triclinic CuNiO₇P₂ (P-1) by r2SCAN+U => mean Bader atomic volume of copper 10.2 Å³, mean Bader atomic volume of nickel 9.1 Å³, mean Bader atomic volume of phosphorus 2.7 Å³, mean Bader atomic volume of oxygen 13.2 Å³
monoclinic Br₆NbRb₃ (P2₁/c) by r2SCAN+rVV10 => main component Vzz of the EFG tensor at Nb -12.9 ×10²¹ V/m², EFG asymmetry parameter η at the Nb site 0.39, unsigned quadrupole coupling constant (QCC) of Nb 100 MHz, highest-frequency Nb NQR line 16.5 MHz